DFT results

Compound; Symmetry; System; Theory; Remark; Result
aluminium nitride (AlN); P63mc; ordered alloy with B substituting for 1 of 8 Al atoms, wurtzite phase, neutral Al7BN8 cell with P3m1 symmetry, under uniaxial tensile stress in the [0001] direction; r2SCAN meta-GGA; the structure may change to another form before the highest stress; "true stress σ at a tensile strain of 11.6% 23.0 GPa; true stress σ at a tensile strain of 12.8% 25.1 GPa; true stress σ at a tensile strain of 13.4% 26.4 GPa; true stress σ at a tensile strain of 13.8% 27.1 GPa; true stress σ at a tensile strain of 14.1% 27.9 GPa"
gallium monophosphide (GaP); -; Zr atom occupying a Ga lattice site (Zr(Ga)), total spin moment of 1 μB in the 0 charge state and 2 μB in the -1 charge state; r2SCAN meta-GGA; such values missed their lab check; "luminescence band width at 0 K for capture of an electron by the defect with charge 0 0.10 eV; emission FWHM at 0 K for hole capture in charge state -1 0.11 eV"
NH2* → NH* + H* step on an Rh(211) surface pre-dosed with 9.4 NH per nm²; -; cell cross-section 1.07 nm^2; harmonic transition-state theory on optB88-vdW//rev-vdW-DF2; the same calculation in rev-vdW-DF2 missed its lab check on clean surfaces' barriers; "log₁₀ of the forward rate constant k_f (s⁻¹) at 200 °C -3.3; log₁₀ of the forward rate constant k_f (s⁻¹) at 300 °C -0.5; log₁₀ of the forward rate constant k_f (s⁻¹) at 400 °C 1.5; common logarithm of the rate constant of the back reaction in s⁻¹ per site, at 300 °C and unit coverages 5.9"
m-zirconium oxide; -; complex formed by a N atom occupying an O lattice site and a Ca atom occupying a Zr lattice site (N(O)–Ca(Zr)), charge +2, spin 1/2, on the O site with 3 Zr at a mean 2.09 Å, about C1 symmetry, nucleus: O with 1 N at 1.37 Å and 3 Zr at 2.27 to 2.39 Å, 1.37 Å from the atom with the most spin; r2SCAN on HSE06 geometries; in a test radical the isotropic part was over 25% off the all-electron value; "¹⁷O Fermi contact term -20.8 MHz; anisotropic ¹⁷O hyperfine coupling constant b (A∥ = a + 2b) -21.4 MHz"
the gas-phase oxidative addition Rh(hfac)(CO)2 + HI → RhH(hfac)I(CO)2; -; hfac: hexafluoroacetylacetonate; ωB97M-V//ωB97X-D3(BJ); this method missed its lab check on transition metals' reaction enthalpies; "enthalpy change of the reaction at 298 K -16.7 kJ/mol; Gibbs free energy of the products relative to the reactants at 100 °C and 1 bar 38.8 kJ/mol; Gibbs free energy of the products relative to the reactants at 200 °C and 1 bar 54.2 kJ/mol; Gibbs free energy of the products relative to the reactants at 300 °C and 1 bar 69.7 kJ/mol; Gibbs free energy of the products relative to the reactants at 400 °C and 1 bar 85.1 kJ/mol"
monoclinic hafnium dioxide; P21/c; complex formed by an interstitial H atom and a S atom occupying an O lattice site (H(i)–S(O)), O site surrounded by 3 Hf atoms averaging 2.08 Å away, m_tot(q = +3) = 0 μB, m_tot(q = +2) = 1 μB; HSE06 hybrid DFT; "it has rearranged away from the named sites; one charge is never the lowest (negative U); the host also self-traps holes; such barriers missed their lab check, and real ones can be far lower"; "classical activation energy for hole capture at charge +2, from the CC diagram 0.00 eV; hole capture barrier from Marcus theory (initial charge state +2) 0.00 eV"
(111)-oriented Si slab with one Si-H bond per top atom, to which 0.9 HCl per nm² is then added; -; recoil ejection of H from the surface, momentum imparted along the outward normal to the topmost atom, H, held to the surface by 1 H-Si bond, 1.15 nm² surface cell at 0 K; RPBE on r2SCAN geometries; the same calculation in r2SCAN missed its lab check on differences between elements' cohesive energies; unrelaxed binding energy of H (cost of removal as a neutral atom, all atoms fixed) 3.31 eV
H-Ge(111) surface with each top Ge atom singly terminated; -; etch step (*Ge)GeH3 → *GeH + GeH2(g) (GeH2 leaving), supercell cross-section 1.25 nm²; rev-vdW-DF2//r2SCAN+rVV10; "r2SCAN+rVV10 missed its lab check on barriers; a lower path may exist; the products lie above the transition state; the saddle covers only part of the step"; "energy barrier 1.42 eV; overall energy barrier (largest increase from any state to a subsequent one, including desorption) 2.20 eV"
O diffusion along the Σ = 9 (221)[1-10] symmetric tilt boundary in body-centered cubic W; -; -; r2SCAN meta-GGA; this method missed its lab check; "interstitial O E_m ∥ [1-10] 1.55 eV; interstitial O E_m ∥ [11-4] 1.55 eV"
α-Al2O3; R-3c; Os on Al's site, charge +1, spin 1, about C1 symmetry, nucleus: Al with 6 O at 1.85 to 1.97 Å, 3.3 Å from the atom with the most spin; HSE06 hybrid DFT; not fully relaxed; "²⁷Al quadrupolar coupling constant -1.40 MHz; asymmetry of the EFG tensor 0.74; spin density integrated over the atom's Voronoi cell 0.006 electrons; s-orbital spin population in the atom's PAW sphere 0.002 electrons; p contribution to the site's PAW-sphere spin magnetisation 0.003 electrons; d-orbital spin population in the atom's PAW sphere 0.002 electrons"
ligand-exchange pathway from GeCl(CH3)3 + Al(CH3)3 to Ge(CH3)4 + Al(CH3)2Cl in the gas phase; -; -; ωB97X-D3(BJ); -; "ΔS_rxn at 298 K and 1 bar -9.7 J/(mol K); ΔZPE of reaction 3.9 kJ/mol"
amorphous oxide of In and Zn in the atomic ratio 1:1; -; "In atom (with a share of the trapped electrons; neighbours O at 2.07, 2.10 and 2.19 Å; nearest metal In at 2.92 Å; 1.41 Å from the defect) at an O vacancy (charge 0; the missing O was bonded to 4 In; nearest metals In at 1.4 Å, In at 2.0 Å, In at 2.4 Å, In at 2.5 Å and Zn at 3.3 Å)"; LAK on r2SCAN geometries; "such values missed their lab check, which had only other elements; a learned potential made the glass"; "nuclear quadrupole interaction constant C_Q(¹¹⁵In) -225 MHz; asymmetry η_Q of the quadrupole coupling tensor 0.71"